With r2SCAN+U, we obtain for Rb6ZnFeO5 [Cm] a CBM effective mass of 0.52 m_e. Calculations on PbHfCl6 [P-31c] with r2SCAN+rVV10 yield a CBM effective mass of 11.00 m_e. Calculations on Mn3(SeO3)4 [P-1] with r2SCAN+U+rVV10 yield a CBM effective mass of 4.90 m_e. Calculations on K2CaCdSb2 [P-4m2] with r2SCAN+rVV10 yield a CBM effective mass of 0.16 m_e. With r2SCAN+rVV10, we obtain for AmI2 [P21/c] a CBM effective mass of 0.77 m_e. With r²SCAN, we obtain for CsGaHP3O10 [Pca21] a CBM effective mass of 0.51 m_e. With r2SCAN+rVV10, we obtain for C12H19Cl2N3OPd [P-1] a CBM effective mass of 3.30 m_e. Calculations on C20H12B2Br2 [P21/c] with r2SCAN+rVV10 yield a CBM effective mass of 12.00 m_e. With r²SCAN, we obtain for LaCe2CuN4 [Cmcm] a CBM effective mass of 9.50 m_e. Calculations on lithium hexafluoroarsenate [R-3] with r²SCAN yield a CBM effective mass of 1.20 m_e. Calculations on lithium metagermanate [C2/m] with r²SCAN yield a CBM effective mass of 0.53 m_e. With r2SCAN+rVV10, we obtain for LiTl2CuS2 [Ibam] a CBM effective mass of 0.32 m_e. Calculations on CsOH·3H2O [P21/c] with r2SCAN+rVV10 yield a CBM effective mass of 0.47 m_e. Calculations on ordered Rb0.5Na0.5GaH4 [R-3] with r²SCAN yield a CBM effective mass of 0.67 m_e. Calculations on C22H40N4 [P-1] with r2SCAN+rVV10 yield a CBM effective mass of 11.00 m_e. Calculations on LaSi3N5 [P212121] with r²SCAN yield a CBM effective mass of 3.70 m_e.